DFT results

RPBE ΔSCF on r²SCAN+rVV10 geometries gives a surface Rh atom (bonded to 9 Rh, and to O of the adsorbate; 0.1 Å above the adsorbate-free surface's top heavy atom) beside intact adsorbed H2O on adsorbate-free Rh(111) (coverage 1.01 × 10¹⁴ cm⁻²) a Rh 3d5/2 core-level binding energy (CLBE, Fermi-level reference, aligned to one measured peak) of 306.98 eV and a Rh 3d5/2 binding energy shift relative to the substrate peak of -0.24 eV.